Simulation summary

According to PBEsol+D3(BJ), the (010) surface of InGa₂P₂As (space group Imm2) (6.0 Å film) has a work function Φ of 5.01 eV. At the PBEsol level, the (100) surface of Ca3Au (space group Pnma) (3.9 Å film) shows a work function Φ of 2.73 eV. At the r2SCAN level, the (100) surface of SiGe (space group Pmma) (9.9 Å film, hydrogen-capped) (remark: doubtful: it includes the strain energy of another functional's geometry) shows an E_surf with the bulk solid and H₂ molecules as reference states of 0.231 J m⁻². At the r2SCAN level, the (100) surface of In₂AlAs₃ (space group I-4m2) (8.4 Å film) shows a mean NN distance of 2.537 Å, a film thickness t from the outermost nuclear positions of 6.914 Å and a minimum interatomic distance of 2.427 Å. At the PBEsol level, the (001) surface of Mg₂ZnO₃ (space group Immm) (4.5 Å film) shows a calculated band-gap energy of 0.37 eV. At the PET-OMat-S+D3(BJ) (machine-learned potential) level, Ga2AlAs2Sb (space group I-4m2) (remark: without LO-TO splitting) shows an ω_max(Γ) of 359 1/cm. According to PET-OMAD-S (machine-learned potential), RhCuAl₄ (space group I422) has a shear modulus (VRH average) of 16.44 GPa, an E_VRH of 47.07 GPa, an elastic constant C11 of 136.3 GPa, an elastic constant C12 of 134.2 GPa, an elastic constant C13 of 77.79 GPa and an elastic constant C33 of 178.9 GPa. According to PBEsol, Hf₂Ti₄C₃N₃ (space group Cm) has an electronic DOS in a window of about ±0.4 eV centered on the Fermi energy of 0.292 states/eV per atom. At the PBEsol level, wurtzite ZnSe (space group P63mc) shows a formation energy of -0.66 eV per atom. When ZnSe (stilleite, F-43m) is measured, the formation enthalpy is -163 kJ/mol, or -0.845 eV/atom. At the r2SCAN level, the (0001) surface of Mn₃Pt (space group P6₃/mmc) (7.9 Å film) (remark: doubtful) shows a work function Φ of 5.30 eV. According to r2SCAN, N_H in divanadium hydride (space group I4₁/amd) (12.5% N) has an electronic DOS in a window of about ±0.4 eV centered on the Fermi energy of 0.566 states/eV per atom. According to PBE+D3(BJ), In substituting for Hf (site 5 of 5) in Hf5Se6Te4 (space group P3m1) (20% In) has a lattice constant a of 3.775 Å, a unit-cell parameter c of 32.05 Å, a mean dopant-site bond length (CN = 6) of 2.928 Å and a change in cell volume per atom of 1.710 %. At the r2SCAN level, the (010) surface of rammelsbergite (NiAs2) (space group Pnnm) (8.6 Å film) shows a work function Φ of 5.02 eV. At the LDA level, the (010) surface of orthorhombic platinum silicide (3.6 Å film) shows a work function Φ of 5.17 eV. When PtSi (Pnma) is measured, the work function is 4.97 eV. At the PET-OMAD-S (machine-learned potential) level, the (11-20) surface of TlBiSeTe (space group R3m) (8.7 Å film) shows a surface energy of 0.32 J m⁻². At the PBEsol0 level, the (100) surface of PbFCl-type zirconium oxysulfide (9.0 Å film) shows a calculated smallest direct gap of 3.135 eV. At the SCAN level, Sb_Mg in MgZn₂O₃ (space group P2₁) (1 in 4) (remark: doubtful: it includes the strain energy of another functional's geometry) shows a substitution energy E_sub of 6.17 eV. At the PBEsol level, LiGaGe (space group F-43m) shows a lattice constant a of 5.974 Å, a mass per unit volume of 4.651 g/cm³, a mean NN distance of 2.587 Å and an avg. distance from Ge to its 4 NNs of 2.587 Å. Experimentally, LiGaGe (hexagonal, P63mc) has a density of 4.84 g/cm³ (from lattice constants). According to PBEsol, an ultrathin sheet of TaPtS₄ (remark: doubtful) has an electronic DOS in a window of about ±0.4 eV centered on the Fermi energy of 0.454 states/eV per atom. At the PBE level, the (110) surface of Nb₅CN₄ (space group I4/m) (9.9 Å film) shows a work function Φ of 3.27 eV. At the r²SCAN+D3(BJ) level, an ultrathin sheet of gamma-indium monoselenide (3 layers) shows an IP of 5.75 eV. At the PBE+D3(BJ) level, an ultrathin sheet of WMo₂Se₆ (space group Cm) (2 layers) (remark: doubtful) shows an electron affinity χ of 3.86 eV. At the PBEsol level, an ultrathin sheet of Al₄TeSeS₂ (remark: doubtful) shows an IP of 5.30 eV. At the LDA level, the (11-20) surface of InAlSb₂ (space group R3m) (6.7 Å film) (remark: doubtful: the gap is so narrow that the bands may be crossed or inverted) shows a calculated band-gap energy of 0.03 eV.